Calculated properties

With GGA-PBEsol, we obtain for a (100) film of LuFe4Ge2 (about 10 Å thick, with Sn for the outermost Ge) a mean distance to the nearest neighbour of 2.386 Å, a height between the outermost atoms of 10.97 Å and a distance from a replaced site to the nearest atom of the rest of the film of 2.539 Å.

Calculations on a (101̄0) slab of Hf₃IrAu₂Al₃ (P6̄2m, hexagonal) (17.3 Å thin film) with r²SCAN yield a mean distance to the nearest neighbour of 2.617 Å, a distance between the film's outermost nuclei of 15.92 Å and a shortest distance between two atoms of 2.526 Å.